{"compound": "Pd₄Co₃CuO₈", "space_group": "R3̄m", "method": "CHGNet 0.3.0 (machine-learned potential)", "V/N [Å³/atom]": 10.9}